Calculated properties

With r2SCAN meta-GGA, we obtain for SrPtP (P6₃/mmc) a crystallographic density Dx of 7.90 g/cm3, an energy relative to the most stable decomposition products of 16 meV per atom, a cohesion energy of 4.86 eV/atom and a N(EF) of 0.49 per eV per atom.
Calculations on Li₂OsO₅ (I4mm) with r2SCAN+rVV10 yield a crystallographic density Dx of 4.61 g/cm3 and a cohesion energy of 4.73 eV/atom.
With GGA-PBE, we obtain for NaPd (Pm-3m) a crystallographic density Dx of 5.76 g/cm3, a cohesion energy of 2.34 eV/atom and a N(EF) of 0.25 per eV per atom.
Calculations on Ca₂MgAs₂ (Cmc2₁) with r2SCAN+rVV10 yield a crystallographic density Dx of 3.38 g/cm3, an energy relative to the most stable decomposition products of -9 meV per atom and a cohesion energy of 3.74 eV/atom.
Calculations on ZrTe2Se (P21/m) with optB86b-vdW yield a crystallographic density Dx of 6.43 g/cm3, an energy relative to the most stable decomposition products of 43 meV per atom and a N(EF) of 0.26 per eV per atom.
Calculations on strontium peroxide (Immm) with r2SCAN meta-GGA yield a crystallographic density Dx of 4.35 g/cm3, an energy relative to the most stable decomposition products of 23 meV per atom and a cohesion energy of 4.57 eV/atom. In experiments on SrO2 (tetragonal, I4/mmm), the density is 4.71 g/cm³ (X-ray density).
With r2SCAN meta-GGA, we obtain for Ca₂YMg₄Ge₄ (Immm) a crystallographic density Dx of 3.81 g/cm3, a cohesion energy of 3.38 eV/atom and a N(EF) of 0.124 per eV per atom.
Calculations on La₂LuO₄I (P4/mmm) with r2SCAN+rVV10 yield a crystallographic density Dx of 6.97 g/cm3, an energy relative to the most stable decomposition products of 142 meV per atom and a cohesion energy of 6.66 eV/atom.
With r2SCAN+rVV10, we obtain for CsPb₂Cl₉ (P6₃/mmc) a crystallographic density Dx of 3.39 g/cm3, an energy relative to the most stable decomposition products of 109 meV per atom and a cohesion energy of 2.69 eV/atom.
Calculations on IrB₃S₃ (R3m) with r2SCAN meta-GGA yield a crystallographic density Dx of 6.23 g/cm3 and a cohesion energy of 5.29 eV/atom.
Calculations on barium phosphide (Pnma) with r2SCAN+rVV10 yield a crystallographic density Dx of 4.52 g/cm3, an energy relative to the most stable decomposition products of 17 meV per atom and a cohesion energy of 4.00 eV/atom.
Calculations on YRu₂ (Fd-3m) with r2SCAN meta-GGA yield a crystallographic density Dx of 9.13 g/cm3, an energy relative to the most stable decomposition products of 28 meV per atom, a cohesion energy of 5.86 eV/atom and a N(EF) of 0.88 per eV per atom.
Calculations on LaNiBC (P4/nmm) with r2SCAN meta-GGA yield a crystallographic density Dx of 6.60 g/cm3, an energy relative to the most stable decomposition products of 58 meV per atom, a cohesion energy of 5.98 eV/atom and a N(EF) of 0.23 per eV per atom.
With r2SCAN meta-GGA, we obtain for Ni₅Al₄Si₆ (I-4) (nonmagnetic calculation) a crystallographic density Dx of 4.67 g/cm3, a cohesion energy of 4.89 eV/atom and a N(EF) of 0.273 per eV per atom.
With r2SCAN meta-GGA, we obtain for BaIrBe2 (P6/mmm) a crystallographic density Dx of 6.99 g/cm3, a cohesion energy of 4.40 eV/atom and a N(EF) of 0.58 per eV per atom.
Calculations on RbAl(OH)₄ (I-4) with r2SCAN meta-GGA yield a crystallographic density Dx of 2.45 g/cm3 and a cohesion energy of 4.25 eV/atom.
With r2SCAN meta-GGA, we obtain for BaRh2 (P63/mmc) a crystallographic density Dx of 9.37 g/cm3, an energy relative to the most stable decomposition products of 40 meV per atom, a cohesion energy of 4.42 eV/atom and a N(EF) of 0.99 per eV per atom.
Calculations on TbScAl₄ (R-3m) with r2SCAN meta-GGA yield a crystallographic density Dx of 4.52 g/cm3, an energy relative to the most stable decomposition products of 7 meV per atom and a N(EF) of 0.61 per eV per atom.
Calculations on Tl₂SnF₆ (P-3m1) with r2SCAN+rVV10 yield a crystallographic density Dx of 7.27 g/cm3, an energy relative to the most stable decomposition products of -67 meV per atom and a cohesion energy of 3.99 eV/atom.
Calculations on Ca₂BiI (C2/c) with r2SCAN+rVV10 yield a crystallographic density Dx of 5.00 g/cm3, an energy relative to the most stable decomposition products of 8 meV per atom and a cohesion energy of 3.48 eV/atom.
With r2SCAN+rVV10, we obtain for CeThO₄ (R-3m) a crystallographic density Dx of 8.70 g/cm3, an energy relative to the most stable decomposition products of 98 meV per atom and a cohesion energy of 7.59 eV/atom.
With r2SCAN+rVV10, we obtain for ZrMoRu2 (I4/mmm) a crystallographic density Dx of 10.21 g/cm3, an energy relative to the most stable decomposition products of 272 meV per atom, a cohesion energy of 6.44 eV/atom and a N(EF) of 1.22 per eV per atom.
With r2SCAN+rVV10, we obtain for Na₂ZrI₆ (R-3) a crystallographic density Dx of 4.40 g/cm3, an energy relative to the most stable decomposition products of -3 meV per atom and a cohesion energy of 3.11 eV/atom.
Calculations on Zr₄Pt₄Ga₂SbTe (I-4) (nonmagnetic calculation) with r2SCAN meta-GGA yield a crystallographic density Dx of 10.15 g/cm3, a cohesion energy of 5.69 eV/atom and a N(EF) of 0.505 per eV per atom.